| crystal | case | functional | remark | result |
|---|---|---|---|---|
| Ru(0001), with a quarter layer of O in hcp hollows (2×2) | reaction MoCl5 → MoCl4* + Cl* at a full inhibitor layer of aniline (bound by aniline → C6H6N* + ½ H2; 4.0 per nm²), 1.76 nm² cell, gas at 10 Pa | transition-state theory on rev-vdW-DF2//r²SCAN+rVV10 | not checked against measurements; each molecule is taken to wait as the bound ion; from a constrained structure, not a true saddle; the adsorbed precursor is ionized, so this holds only at about one per cell; the top may be a constrained point on the way into the layer; with estimated vibrations | Arrhenius parameter E$_a$ for the rate constant from the adsorbed state at 400 °C 0.80 eV; common logarithm of the forward reaction rate coefficient (per second, from the adsorbed state) at 400 °C 6.0; log10(r$_{fwd}$ / s⁻¹) per site at 400 °C, reverse reaction neglected 1.9 |
| methylated amorphous SiO2 (a model of SiOCH), with 2.8 Si-CH3 and 1.4 OH per nm², carrying the product of O-H* + Mo(MeCp)(CO)2(NO) → O-Mo(CO)2(NO)* + MeCpH | reaction Mo(CO)2(NO)* + H2 → MoH(CO)2(NO)* + H* (with that H on an atom that held the fragment), 1.45 nm² periodic slab, gas held at 10 Pa | transition-state theory on rev-vdW-DF2//r²SCAN+rVV10 | not checked against measurements; one patch of a glass that a learned potential made; the slab may have a lower form; with estimated vibrations | common logarithm of the forward reaction rate coefficient (per second, from the adsorbed state) at 250 °C 3.5 |
| Si(100)-(2×1), with one H on each dimer atom, carrying the product of Si-H* + Ru(dmpd)2 → Si-Ru(dmpd)* + Hdmpd (with further changes of bonds) | reaction RuH(dmpd)* + H2 → RuH2* + Hdmpd, 1.18 nm² cell, gas at 10 Pa | transition-state theory on r²SCAN+rVV10 | not checked against measurements; other bonds change too; the precursor's own reaction is doubtful | E$_a$ for desorption of the gaseous product (Arrhenius, 250 °C) 1.66 eV; log10 of the pre-exponential factor for product desorption in s⁻¹ at 250 °C 19.8; log10 of the desorption rate constant of the gaseous product in s⁻¹ at 250 °C 3.8 |
| amorphous HfO$_2$ with 6.7 OH per 100 Å² of surface | reaction O-H* + HfCpCl3 → O-HfCl3* + CpH (HfCpCl3 = trichloro(cyclopentadienyl)hafnium) at a full inhibitor layer of acetic acid (bound by AcOH + OH* → C2H3O2* + H2O; 6.7 per nm²), less one molecule per cell,, lateral cell area: 1.19 nm² | ωB97M-V//r²SCAN+rVV10 | not checked against measurements; a lower path may exist; a surface atom is drawn up, over an unknown barrier; an unconfirmed saddle; one patch of a glass that a learned potential made; the top may be a constrained point on the way into the layer | E$_{TS}$ − E(separated reactants) 0.90 eV; barrier height measured from the adsorbed state 2.20 eV; ΔE$_{TS}$, inhibited minus uninhibited surface, each at its best site 2.03 eV |
| amorphous Si$_3$N$_4$, surface groups: 4.3 NH$_2$/nm² + 4.3 NH/nm² | reaction C8H18O3P* + H2 → OctPO3H2 + H* at a full inhibitor layer of octylphosphonic acid (bound by OctPO3H2 + NH2* → PC8H18O3* + NH3; 4.3 per nm²), lateral cell area: 1.16 nm² | optB88-vdW//r²SCAN+rVV10 | r2SCAN+rVV10 missed its lab check on layers' densities and losses; its edge-sharing tetrahedra may be unusually reactive; one patch of a glass that a learned potential made; the slab has a lower form | E$_{TS}$ − E(separated reactants) 2.49 eV; largest barrier from any local minimum along the path 2.21 eV; E(adsorbed products) − E(separated reactants) 0.94 eV; energy of the separated products relative to the separated reactants 3.64 eV; desorption energy of the gaseous by-product 2.70 eV |
| clean TiN(100) | trihydrido(trimethylamine)aluminium adsorbed, lateral cell area: 1.16 nm² | r²SCAN+rVV10 | its electronic state is in doubt | change in the cell's dipole moment on adsorption (positive if its positive end points outward) 0.49 e Å; work function change ΔΦ on adsorption -0.79 eV; zero-point energy correction to the adsorption energy 0.09 eV; molar entropy of adsorption (harmonic) at 250 °C and 1 bar -184 J/(mol K) |
| CoSi$_2$(111) terminating in a Si-Co-Si sandwich layer, without adsorbates | MoO2Cl2 adsorbed on a full inhibitor layer of aniline (bound by aniline → C6H6N* + H*; 3.6 per nm²), lateral cell area: 1.10 nm² | rev-vdW-DF2//r²SCAN+rVV10 | not checked against measurements | E$_{ads}$ of the molecule (negative = bound) -0.52 eV |
| pristine W(110) | reaction CH3S* + H2 → MeSH + H* at a full inhibitor layer of methanethiol (bound by MeSH → CH3S* + ½ H2; 8.1 per nm²), lateral cell area: 1.48 nm² | rev-vdW-DF2//r²SCAN+rVV10 | r2SCAN+rVV10 missed its lab check on layers' densities and losses; a higher saddle may lie on the way | barrier height measured from the adsorbed state 1.33 eV; E$_{TS}$ − E(separated reactants) 1.27 eV |
| pristine Pt(111) | reaction Ru(dmpd)2 → Ru(dmpd)* + dmpd* (Ru(dmpd)2 = bis(2,4-dimethylpentadienyl)ruthenium), 1.07 nm² periodic slab, gas held at 10 Pa | transition-state theory on rev-vdW-DF2//r²SCAN+rVV10 | this method missed its lab check on sticking probabilities; a higher saddle may lie on the way; an unconfirmed saddle; crowded by its periodic images; its electronic state is in doubt; the adsorbed molecule has a nearly broken bond; with estimated vibrations | log10 of the net turnover frequency in s⁻¹ at 150 °C, neglecting competing reactions -4.2; log10 of the net turnover frequency in s⁻¹ at 250 °C, neglecting competing reactions -0.8; log10 of the net turnover frequency in s⁻¹ at 350 °C, neglecting competing reactions 1.6; log10 of the net turnover frequency in s⁻¹ at 450 °C, neglecting competing reactions 2.9 |
| bare Cu(111) | reaction [C4H9S]* + Co(CO)3(NO) → [C4H9S]Co(CO)2(NO)* + CO at a full inhibitor layer of butanethiol (bound by BuSH → C4H9S* + ½ H2; 6.1 per nm²), less one molecule per cell,, 1.48 nm² cell, gas at 10 Pa | transition-state theory on optB88-vdW//r²SCAN+rVV10 | not checked against measurements; the top may be a constrained point on the way into the layer; with estimated vibrations | Arrhenius parameter E$_a$ for the rate constant from the adsorbed state at 250 °C 1.54 eV; common logarithm of the forward reaction rate coefficient (per second, from the adsorbed state) at 250 °C -2.3; lg(k$_{rev}$/s⁻¹), T = 250 °C 12.8; log10 of the reactive sticking coefficient at 250 °C -13.9 |
| wurtzite-type CoO(0001) surface with a bridging OH coverage of 5.7 nm⁻² (model of the native oxide of Co) | reaction O-H* + HfCp2Me2 → O-Hf(C5H5)Me2* + CpH (HfCp2Me2 = bis(cyclopentadienyl)dimethylhafnium), 1.40 nm² periodic slab, gas held at 10 Pa | transition-state theory on rev-vdW-DF2//r²SCAN+rVV10 | this method missed its lab check on sticking probabilities; a lower path may exist; this method nearly closes the oxide's gap; with estimated vibrations | common logarithm of the forward reaction rate coefficient (per second, from the adsorbed state) at 250 °C 2.9 |
| pristine Mo(110) | reaction ZnEt2 → ZnEt* + Et* (ZnEt2 = diethylzinc) at a full inhibitor layer of butanethiol (bound by BuSH → C4H9S* + ½ H2; 5.9 per nm²), lateral cell area: 1.54 nm² | optB88-vdW//r²SCAN+rVV10 | not checked against measurements; the inhibitors move aside, over an unknown barrier | E(adsorbed products) − E(separated reactants) 0.78 eV |
| Si0.5Ge0.5(100)-(2×1), with one H on each dimer atom | reaction Ge-H* + HfCp(NMe2)3 → Ge-Hf(C5H5)(NMe2)2* + HNMe2 (HfCp(NMe2)3 = (cyclopentadienyl)tris(dimethylamido)hafnium), 1.22 nm² cell, gas at 10 Pa | transition-state theory on ωB97M-V//r²SCAN+rVV10 | r2SCAN+rVV10 missed its lab check on sticking probabilities; one random arrangement of the alloy | log10 of the net turnover frequency in s⁻¹ at 150 °C, neglecting competing reactions 0.5; log10 of the net turnover frequency in s⁻¹ at 250 °C, neglecting competing reactions -0.1; log10 of the net turnover frequency in s⁻¹ at 350 °C, neglecting competing reactions -0.5; log10 of the net turnover frequency in s⁻¹ at 450 °C, neglecting competing reactions -0.7 |
| Mo(cht)(CO)$_2$*-decorated amorphous Ta$_2$O$_5$ (4.7 OH per nm²), made by Mo(cht)(CO)$_3$ → Mo(cht)(CO)$_2$* + CO | reaction Mo(cht)(CO)2* + H2 → MoH(CO)2(cht·H)* (with further changes of bonds), lateral cell area: 1.27 nm² | r²SCAN+rVV10 | one patch of a glass that a learned potential made; other bonds change too; the slab has a lower form | bond distance of the new H-C bond in the final state 1.14 Å; bond distance of the new Mo-H bond in the final state 1.90 Å |
| Cu2O(100) with 5.6 bridging OH per nm² (a model of copper's native oxide), carrying the product of Ru(cymene)(chd) → C16H21Ru* + H* (by C-H scission, and then H2O leaves to the gas, taking the surface's OH with it) | H2 adsorbed, 1.43 nm² cell, gas at 10 Pa | transition-state theory on HSE06-D3(BJ)//r²SCAN+rVV10 | not checked against measurements; the precursor's own reaction is doubtful | lg θ$_{eq}$ for molecular adsorption at 250 °C, with no reactions considered -8.0 |
| model ruthenium native oxide, disordered RuO$_2$ on Ru(0001), OH density 3.8 per nm² | reaction O-H* + Ru(tmm)(CO)3 → O-Ru(CO)3(tmm·H)* (Ru(tmm)(CO)3 = tricarbonyl(trimethylenemethane)ruthenium) at a full inhibitor layer of pyridine (bound by pyridine → pyridine*; 1.9 per nm²), 1.57 nm² periodic slab, gas held at 10 Pa | transition-state theory on r²SCAN+rVV10 | not checked against measurements; one patch of a glass that a learned potential made; the reference layer relaxed to a lower form; with estimated vibrations | log10 of the attempt frequency for reaction from the adsorbed state in s⁻¹ at 250 °C 12.4; common logarithm of the forward reaction rate coefficient (per second, from the adsorbed state) at 250 °C -1.6 |
| hydroxylated monoclinic ZrO$_2$($\bar{1}$11) with 4.5 bridging OH nm⁻² | reaction O-[C3H9Si]* + HfCl4 → O-HfCl3* + [C3H9Si]Cl at a full inhibitor layer of (dimethylamino)trimethylsilane (bound by SiMe3(NMe2) + H* → SiC3H9* + C2H7N; 3.0 per nm²), 1.33 nm² periodic slab, gas held at 10 Pa | transition-state theory on optB88-vdW//r²SCAN+rVV10 | not checked against measurements; from a constrained structure, not a true saddle; the top may be a constrained point on the way into the layer; with estimated vibrations | Arrhenius parameter E$_a$ for the rate constant from the adsorbed state at 250 °C 0.94 eV; common logarithm of the forward reaction rate coefficient (per second, from the adsorbed state) at 250 °C 1.5; log10 of the reactive sticking coefficient at 250 °C -11.6 |
| amorphous Al$_2$O$_3$ with 7.2 OH per 100 Å² of surface | MoO2Cl2 adsorbed on a full inhibitor layer of butylsilane (bound by SiH3(nBu) + H* → SiC4H11* + H2; 2.7 per nm²), lateral cell area: 1.11 nm² | transition-state theory on r²SCAN+rVV10 | not checked against measurements; one patch of a glass that a learned potential made; the slab has a lower form; with estimated vibrations | Arrhenius parameter E$_a$ of molecular desorption at 400 °C 0.76 eV; log10 of the desorption prefactor of the molecularly adsorbed species in s⁻¹ at 400 °C 18.2; log10 of the first-order rate constant for molecular desorption in s⁻¹ at 250 °C 10.8; log10 of the first-order rate constant for molecular desorption in s⁻¹ at 400 °C 12.5 |
| clean Ta(110) compared with amorphous SiO$_2$ with an OH density of 4.1 nm⁻² | initial uptake of tricarbonyl(trimethylenemethane)ruthenium with no inhibitor, at 10 Pa precursor | transition-state theory on rev-vdW-DF2//r²SCAN+rVV10 (no better than guessing on published processes) | this method missed its lab check on sticking probabilities; first steps on ideal surfaces, not a film's selectivity; one patch of a glass that a learned potential made; the limits are for a further step that takes 1 s or no time; the reference surface relaxed to a lower form; the slab has a lower form; this approach missed its lab check on selectivity; uptake on Ta(110) may be too high | lower bound on the base-10 logarithm of the uptake rate on Ta(110) relative to SiO$_2$ at 250 °C 7.9; lower bound on the base-10 logarithm of the uptake rate on Ta(110) relative to SiO$_2$ at 350 °C 7.5; upper end of the range of log10(rate on Ta(110) / rate on SiO$_2$) for uptake at 250 °C 10.3; upper end of the range of log10(rate on Ta(110) / rate on SiO$_2$) for uptake at 350 °C 11.6 |
| amorphous MoO3 with 4.1 OH per nm² (a model of molybdenum's native oxide) | MoO2Cl2 adsorbed on a full inhibitor layer of pyridine (bound by pyridine → C5H4N* + H*; 2.0 per nm²), 1.46 nm² cell, gas at 10 Pa | transition-state theory on r²SCAN+rVV10 | not checked against measurements; a structure isn't fully relaxed; its electronic state is in doubt; one patch of a glass that a learned potential made; with estimated vibrations | lg θ$_{eq}$ for molecular adsorption at 400 °C, with no reactions considered -0.8 |
| distorted bare cubic TaN(100) surface | reaction butanal → C4H7O* + H* (by C-H scission, on the surface's metal atoms), 1.54 nm² periodic slab, gas held at 10 Pa | transition-state theory on r²SCAN+rVV10 | this method missed its lab check on sticking probabilities; a bond of the adsorbed molecule is much longer than in the gas; a lower path may exist; a structure isn't fully relaxed; its electronic state is in doubt; the ideal slab's distortion is peculiar to this cell; with estimated vibrations | Arrhenius parameter E$_a$ for the rate constant from the adsorbed state at 250 °C 1.27 eV; log10 of the attempt frequency for reaction from the adsorbed state in s⁻¹ at 250 °C 14.4; common logarithm of the forward reaction rate coefficient (per second, from the adsorbed state) at 250 °C 2.2 |
| amorphous WO3 with 4.1 OH per nm² (a model of tungsten's native oxide), carrying the product of O-H* + Ru(dmbd)(CO)3 → O-Ru(CO)3(dmbd·H)* | reaction Ru(CO)3(dmbd·H)* + H2 → RuH(CO)3* + dmbd·H2, 1.46 nm² periodic slab, gas held at 10 Pa | transition-state theory on optB88-vdW//r²SCAN+rVV10 | not checked against measurements; a higher saddle may lie on the way; one patch of a glass that a learned potential made | Arrhenius parameter E$_a$ for the rate constant from the adsorbed state at 250 °C 1.19 eV; common logarithm of the forward reaction rate coefficient (per second, from the adsorbed state) at 250 °C 0.7; lg(k$_{rev}$/s⁻¹), T = 250 °C 6.6; log10 of the reactive sticking coefficient at 250 °C -11.8 |